First-principles data

GGA-PBEsol run on TiO2 [Pbcn], on the lattice of GeO2 finished: mean distance to the nearest neighbour = 1.829 Å, mean distance from the Ti site to its 6 nearest neighbours = 1.910 Å
GGA-PBEsol run on Li4NbCu3O8 [C2/m, No. 12], +4.5% equibiaxial strain in (001), other strain components zero finished: mean distance to the nearest neighbour = 2.014 Å, shortest distance from O to its first shell of neighbours = 1.946 Å, longest distance from O to its first shell of neighbours = 2.278 Å
GGA-PBEsol run on Cu4In3ScO8 [C2/m], on the lattice of Cu4In3AlO8 finished: mean distance to the nearest neighbour = 1.885 Å, mean distance from the Sc site to its 6 nearest neighbours = 2.093 Å
GGA-PBEsol run on ScZnInO4 [R3m, No. 160], -2.4% strain along the [11-20] axis, no transverse cell relaxation finished: mean distance to the nearest neighbour = 2.008 Å, shortest distance from In to its first shell of neighbours = 2.181 Å, longest distance from In to its first shell of neighbours = 2.231 Å